Computed values

SrAg5 (space group P6/mmm) by r2SCAN + Boltzmann transport (remark: this method missed its lab check) → electrical resistivity due to phonon scattering at 673 K, current along a 23.7 uOhm cm, ρph along the c axis at 673 K 10.6 uOhm cm, direction-averaged phonon-limited resistivity at 673 K 16.8 uOhm cm
α-MoSi2 (space group I4/mmm) by r2SCAN + spin-orbit coupling + Boltzmann transport (remark: the same calculation in r2SCAN missed its lab check) → electrical resistivity due to phonon scattering at 673 K, current along a 49.3 uOhm cm, ρph along the c axis at 673 K 31.9 uOhm cm, direction-averaged phonon-limited resistivity at 673 K 41.7 uOhm cm
LuPdIn (space group P-62m) by r2SCAN + Boltzmann transport (remark: this method missed its lab check; the phonons aren't converged) → electrical resistivity due to phonon scattering at 673 K, current along a 117 uOhm cm, ρph along the c axis at 673 K 55.1 uOhm cm, direction-averaged phonon-limited resistivity at 673 K 85.3 uOhm cm
orthorhombic WB by r2SCAN + spin-orbit coupling + Boltzmann transport (remark: the same calculation in r2SCAN missed its lab check) → electrical resistivity due to phonon scattering at 673 K, current along a 46.8 uOhm cm, electrical resistivity due to phonon scattering at 673 K, current along b 34.2 uOhm cm, ρph along the c axis at 673 K 30.6 uOhm cm, direction-averaged phonon-limited resistivity at 673 K 36.0 uOhm cm
D022 Al3Nb (space group I4/mmm), D022 structure by r2SCAN + spin-orbit coupling + Boltzmann transport (remark: the same calculation in r2SCAN missed its lab check) → electrical resistivity due to phonon scattering at 673 K, current along a 62.6 uOhm cm, ρph along the c axis at 673 K 40.2 uOhm cm, direction-averaged phonon-limited resistivity at 673 K 52.8 uOhm cm
YCu2Si2 (space group I4/mmm) by r2SCAN + Boltzmann transport (remark: this method missed its lab check) → electrical resistivity due to phonon scattering at 673 K, current along a 24.3 uOhm cm, ρph along the c axis at 673 K 24.0 uOhm cm, direction-averaged phonon-limited resistivity at 673 K 24.2 uOhm cm
Ti2PbC MAX phase by r2SCAN + spin-orbit coupling + Boltzmann transport (remark: the same calculation in r2SCAN missed its lab check) → electrical resistivity due to phonon scattering at 673 K, current along a 40.3 uOhm cm, ρph along the c axis at 673 K 222 uOhm cm, direction-averaged phonon-limited resistivity at 673 K 55.5 uOhm cm
Ti2AlN (space group P6_3/mmc) by RPBE + Boltzmann transport (remark: the same calculation in r2SCAN missed its lab check) → electrical resistivity due to phonon scattering at 673 K, current along a 48.2 uOhm cm, ρph along the c axis at 673 K 67.8 uOhm cm, direction-averaged phonon-limited resistivity at 673 K 53.3 uOhm cm
D019 MoRh3 by PBEsol + Boltzmann transport (remark: the same calculation in r2SCAN missed its lab check) → electrical resistivity due to phonon scattering at 673 K, current along a 40.4 uOhm cm, ρph along the c axis at 673 K 39.7 uOhm cm, direction-averaged phonon-limited resistivity at 673 K 40.2 uOhm cm
Ta2Be (space group I4/mcm) by RPBE + Boltzmann transport (remark: the same calculation in r2SCAN missed its lab check; the mean free path is too short for Boltzmann transport to be reliable) → electrical resistivity due to phonon scattering at 673 K, current along a 96.9 uOhm cm, ρph along the c axis at 673 K 58.9 uOhm cm, direction-averaged phonon-limited resistivity at 673 K 79.7 uOhm cm
HfCo2Si2 (space group I4/mmm) by PBEsol + Boltzmann transport (remark: the same calculation in r2SCAN missed its lab check) → electrical resistivity due to phonon scattering at 673 K, current along a 47.0 uOhm cm, ρph along the c axis at 673 K 19.2 uOhm cm, direction-averaged phonon-limited resistivity at 673 K 31.7 uOhm cm
SrAu5 (space group P6/mmm) by PBEsol + Boltzmann transport (remark: the same calculation in r2SCAN missed its lab check) → electrical resistivity due to phonon scattering at 673 K, current along a 42.6 uOhm cm, ρph along the c axis at 673 K 16.1 uOhm cm, direction-averaged phonon-limited resistivity at 673 K 27.5 uOhm cm
hexagonal HfRuP by RPBE + Boltzmann transport (remark: the same calculation in r2SCAN missed its lab check; the phonons aren't converged; the lattice has imaginary phonons at 295 K in one or more functionals; the mean free path is too short for Boltzmann transport to be reliable) → electrical resistivity due to phonon scattering at 673 K, current along a 926 uOhm cm, ρph along the c axis at 673 K 194 uOhm cm, direction-averaged phonon-limited resistivity at 673 K 411 uOhm cm
NiAs-type PtBi by PBEsol + Boltzmann transport (remark: the same calculation in r2SCAN missed its lab check) → electrical resistivity due to phonon scattering at 673 K, current along a 22.3 uOhm cm, ρph along the c axis at 673 K 33.2 uOhm cm, direction-averaged phonon-limited resistivity at 673 K 25.0 uOhm cm
Mg2Cu3Si (space group P63/mmc) by PBEsol + Boltzmann transport (remark: the same calculation in r2SCAN missed its lab check) → electrical resistivity due to phonon scattering at 673 K, current along a 24.5 uOhm cm, ρph along the c axis at 673 K 10.7 uOhm cm, direction-averaged phonon-limited resistivity at 673 K 17.2 uOhm cm
LuNi2Si2 (space group I4/mmm) by RPBE + Boltzmann transport (remark: the same calculation in r2SCAN missed its lab check) → electrical resistivity due to phonon scattering at 673 K, current along a 47.9 uOhm cm, ρph along the c axis at 673 K 26.4 uOhm cm, direction-averaged phonon-limited resistivity at 673 K 37.6 uOhm cm